Simulation summary

| compound | space group | case | functional | N(E) within ~0.2 eV of E_F [states/eV per atom] |
|---|---|---|---|---|
| dihafnium selenide | - | (0001)-oriented slab, ~12 Å thick | r2SCAN+SOC | 1.233 |
| rhombohedral Sc4RhPd2Au(10-10) slab | R-3m, no. 166 | 5.3 Å thick film | PBEsol | 0.743 |